Computed values

1. La2CoSb3 [P63/mmc]: r2SCAN+rVV10 D_calc 7.03 g/cm³, E_hull (compound itself excluded from the hull) 325 meV/atom, cohesive energy per atom 4.36 eV/atom, D(EF) 0.48 per eV per atom
2. Sb₂Si₃S₆ [I4̄3m]: r2SCAN+rVV10 D_calc 3.26 g/cm³, E_hull (compound itself excluded from the hull) 104 meV/atom, cohesive energy per atom 4.01 eV/atom
3. SmAlSF₄ [P6₃/mmc]: r2SCAN+rVV10 D_calc 4.21 g/cm³, E_hull (compound itself excluded from the hull) 209 meV/atom
4. CoIrBe2 [Fm-3m], no spin: r²SCAN D_calc 11.50 g/cm³, cohesive energy per atom 5.26 eV/atom, D(EF) 0.887 per eV per atom
5. Ca₂La₃Ge₅ [Pnma]: r²SCAN D_calc 5.48 g/cm³, E_hull (compound itself excluded from the hull) 49 meV/atom, cohesive energy per atom 4.38 eV/atom, D(EF) 0.48 per eV per atom
6. Pb₅O₄ [Pbcm]: r2SCAN+rVV10 D_calc 9.59 g/cm³, E_hull (compound itself excluded from the hull) 20 meV/atom, cohesive energy per atom 4.10 eV/atom, D(EF) 0.06 per eV per atom
7. TmSb [Fm3̄m]: r²SCAN D_calc 8.46 g/cm³, D(EF) 0.109 per eV per atom
8. beta-SnSe [Cmcm]: r2SCAN+rVV10 D_calc 6.21 g/cm³, E_hull (compound itself excluded from the hull) 20 meV/atom, cohesive energy per atom 3.54 eV/atom; vs observed: SnSe (Pnma): density = 6.179 g/cm³, cohesive energy = 619 kJ/mol (heats of formation)
9. ThTe₂I₂ [P1̄]: r2SCAN+rVV10 D_calc 6.05 g/cm³, E_hull (compound itself excluded from the hull) -5 meV/atom, cohesive energy per atom 4.01 eV/atom
10. TaPtTe3 [P21/m]: r2SCAN+rVV10 D_calc 9.47 g/cm³, E_hull (compound itself excluded from the hull) 82 meV/atom, cohesive energy per atom 4.78 eV/atom, D(EF) 0.53 per eV per atom
11. Pt3AgO [Pmmm]: r²SCAN D_calc 15.76 g/cm³, E_hull (compound itself excluded from the hull) 123 meV/atom, cohesive energy per atom 4.66 eV/atom, D(EF) 1.08 per eV per atom
12. Mg2Si [Fm-3m]: r²SCAN D_calc 2.00 g/cm³, E_hull (compound itself excluded from the hull) -85 meV/atom, cohesive energy per atom 2.90 eV/atom; vs observed: density = 1.99 g/cm³ (cubic, 298 K)